Computed values

Calculations on gaseous Zr(NMe2)(OH)2 (name: (dimethylamido)dihydroxozirconium) with ωB97M-V//ωB97X-D3(BJ) (remark: more diffuse functions might bind the anion more) yield a Zr-centred 5s character of the orbital holding the additional electron in the structurally relaxed anion of 47 %, a Zr-centred 4d character of the orbital holding the additional electron in the structurally relaxed anion of 41 %, an excess-electron MO fraction outside the free atoms' occupied AO shells (optimized anion) of 11 % and an RMS orbital radius of the additional electron in the relaxed negative ion of 2.6 Å. Calculations on gaseous ZrF3 (name: zirconium trifluoride) with ωB97M-V//ωB97X-D3(BJ) yield a Zr-centred 5s character of the orbital holding the additional electron in the structurally relaxed anion of 51 %, a Zr-centred 4d character of the orbital holding the additional electron in the structurally relaxed anion of 45 % and an RMS orbital radius of the additional electron in the relaxed negative ion of 2.1 Å. With ωB97M-V//ωB97X-D3(BJ), we obtain for gaseous ZrF2(NH2) (name: amidodifluorozirconium) a Zr-centred 5s character of the orbital holding the additional electron in the structurally relaxed anion of 50 %, a Zr-centred 4d character of the orbital holding the additional electron in the structurally relaxed anion of 44 %, an excess-electron MO fraction outside the free atoms' occupied AO shells (optimized anion) of 6 % and an RMS orbital radius of the additional electron in the relaxed negative ion of 2.3 Å. Calculations on gaseous ZrOF (name: fluorooxozirconium) with ωB97M-V//ωB97X-D3(BJ) yield a Zr-centred 5s character of the orbital holding the additional electron in the structurally relaxed anion of 70 %, a Zr-centred 4d character of the orbital holding the additional electron in the structurally relaxed anion of 16 %, an excess-electron MO fraction outside the free atoms' occupied AO shells (optimized anion) of 12 % and an RMS orbital radius of the additional electron in the relaxed negative ion of 2.3 Å.